With PBEsol, we obtain for an adsorbed tin cluster of 3 atoms on clean distorted cubic TaN(100) (lowest form found, unreacted with the surface) (remark: the same calculation in r2SCAN+rVV10 missed its lab check; a soft, vacancy-free slab, unlike the real crystal) an energy per atom to break the cluster up completely into isolated adatoms on the surface of 0.03 eV and a binding energy of one atom to the rest of the adsorbed cluster, relative to an isolated adatom (positive if bound) of -0.01 eV.
With transition-state theory on HSE06-D3(BJ)//r²SCAN+rVV10, we obtain for the reaction NH2* + MeSO3H → O3SMe* + NH3 (MeSO3H = methanesulfonic acid) on amorphous Si3N4 with 4.3 NH2 and 4.3 NH per nm² (1.16 nm² cell, gas at 10 Pa) (remark: not checked against measurements; its edge-sharing tetrahedra may be unusually reactive; one patch of a glass that a learned potential made; the slab has a lower form) a −kB d ln k_des/d(1/T) of the gaseous product at 250 °C of 0.24 eV and a common logarithm of k_des in s⁻¹ for the volatile product at 250 °C of 12.2.
With r²SCAN+rVV10, we obtain for an N atom (in C8H24N4Ta; bonded to 2 C and Ta, and to Ga of the surface) of the adsorbed product of the step Ta(NMe2)5 → Ta(NMe2)4* + NMe2* on clean surface of InGaZnO4 in the amorphous phase (coverage 0.86 per nm²) (remark: one small patch, and a learned potential made the glass; the product may have lower forms) a N–C bond length of 1.48 Å, a N–Ta bond length of 2.38 Å, a N(adsorbate)-Ga(surface) bond distance of 1.94 Å and a vertical distance above the highest heavy atom of the adsorbate-free surface of -0.1 Å.
Calculations on the bound F–vacancy pair, with the vacancy on the Si site, in cubic Mo3Si [Pm-3n] (F next to 5 Mo, including the vacancy's formation, F taken from HF with release of H2, removed Si referred to the pure element) with PBEsol on rescaled r²SCAN geometries (remark: not checked against measurements) yield a solution energy without ZPE correction of 5.65 eV and an impurity solution energy after r2SCAN zero-point correction of 5.59 eV.